First-principles data

ordered Hf<sub>0.5</sub>Zr<sub>0.5</sub>Au (P4mm, No. 99) by PET-OMAD-S (machine-learned potential) → bulk modulus B 137 GPa
Br4 Co3 F4 Ni1 (Cm, No. 8) by HISS → theoretical E<sub>g</sub> 4.40 eV
Hg1 Se1 Sn1 Te1 (P3m1, No. 156), keeping the HgZnSeTe lattice by HSE06 → near-Fermi-level density of states (DOS, window half-width ≈ 0.4 eV) 0.170 states/eV per atom
Li3 P1 S3 (R3m, No. 160) by r2SCAN → effective mass of electrons 0.71 m_0
Bi2 In4 P1 Sb1 (I-4, No. 82), biaxial ε<sub>∥</sub> = +3%, (001) plane by PBEsol (remark: without LO-TO splitting) → highest optical phonon frequency at Γ 273 cm^-1
cadmium indium telluride (I4/m, No. 87) by HSE06 → length of lattice vector a 8.374 Å, lattice parameter c 7.316 Å, crystal density 5.518 g/cm^3, mean nearest-neighbour (NN) spacing 2.842 Å; vs measured: CdIn2Te4 (defect chalcopyrite, I-4): density 5.9 g/cm³
Br4 Li2 Sr1 (C2/m, No. 12) by MN15-L → hole effective mass (harmonic mean over directions) 1.405 m_0
silicon carbide (P4<sub>2</sub>/mnm, No. 136) by r2SCAN → formation enthalpy -0.28 eV/atom; vs measured: SiC (cubic, beta, F-43m): formation enthalpy -65.3 kJ/mol (298.15 K)